Calculated properties

At the r²SCAN+rVV10 level, C3H12Ag2Br2N6S3 in P2/c shows a silver 4d occupation number per atom of 9.9, a silver 4d band centre (filled states only, valence band top at zero) of -2.84 eV, a carbon 2p occupation number per atom of 1.9, a carbon 2p band centre (filled states only, valence band top at zero) of -6.75 eV, a nitrogen 2p occupation number per atom of 4.0 and a nitrogen 2p band centre (filled states only, valence band top at zero) of -6.57 eV.
According to r²SCAN+U, quadruple perovskite YCu3Mn4O12 has a logarithmic volume derivative of the magnetic moment of 0.75 and a hydrostatic bulk modulus of 219 GPa.
At the DFT (r2SCAN) level, Zr4C3O in Cmmm (remark: metallic, and in good metals electrons carry most of the heat) shows a κ_e (Wiedemann–Franz, 300 K) of 42 W m-1 K-1, a K/G of 1.39, a longitudinal sound velocity of 8.12 km/s, a transverse speed of sound of 4.93 km/s, a Debye velocity of 5.44 km/s, a θ_Debye of 692 K and a minimum lattice contribution to the thermal conductivity of 1.8 W m-1 K-1.
According to DFT (r2SCAN), Ca2PtGe in P21/m has a CIELAB lightness of 72, an a* value of 0.00, a yellowness (b*) of 16 and a CIELAB chroma C* of 16.
At the r²SCAN+rVV10 level, Sr5N2Se2 in C2/m shows a G-modulus of 23.6 GPa, an elastic modulus of 61.1 GPa, a Poisson ratio of 0.29, a theoretical density of 4.42 g/cc, a hydrostatic bulk modulus of 46.9 GPa and a universal anisotropy index A^U of 2.1.
At the r²SCAN shifted to the HSE06 gap with spin–orbit coupling level, Cs2PdPo2 in Immm shows a RI at 589 nm (along a) of 2.90, a refractive index for 589 nm light polarised parallel to the b-axis of 2.83 and a n (E ∥ c, λ = 589 nm) of 2.34.
At the DFT (r2SCAN) level, Pd3Cu2Zn4 in C2/m shows a volume-normalised absorption cross-section of a small spherical particle in water over 400–700 nm of 29 μm²/μm³ and a volume-normalised absorption cross-section of a small spherical particle in water over 700–1350 nm of 2.5 μm²/μm³.
At the DFT (r2SCAN) level, hexagonal lanthanum hydroxide shows a magnitude of C_Q(O) of 8.08 MHz, a highest nuclear quadrupole resonance frequency of oxygen of 2.42 MHz, an EFG V_zz (H) of 4.56 ×10²¹ V/m², an EFG asymmetry parameter η at the H site of 0.01, a magnitude of C_Q(H) of 0.315 MHz and a highest nuclear quadrupole resonance frequency of hydrogen of 0.237 MHz.
At the DFT (r2SCAN) level, Hf2Ti3In3 in Immm shows a Fermi-level DOS including spin-orbit effects of 0.51 per eV per atom.
According to DFT (r2SCAN), Y2CS in P63/mmc has an effective hole mass parallel to the ab plane of 0.63 m₀ and a m*_h,∥c of 0.48 m₀.
At the r²SCAN+rVV10 level, RaCe2Te3 in P-3m1 shows an absolute local spin moment on Ce including SOC of 1.13 μB and a total spin magnetization with SOC of 2.45 μB per formula unit.
According to DFT (r2SCAN), Mo2GeC in P63/mmc has a free-carrier plasma energy without interband screening of 5.37 eV, a minimum Drude plasma frequency over polarization directions of 4.99 eV, a position of the lowest plasmon resonance of 22.68 eV, a negative of the ratio of the real to the imaginary part of the permittivity at 633 nm of 0.44, a solar absorptance of an opaque sample of 38 % and a light transmittance τ_v of a 10 nm layer of 23 %.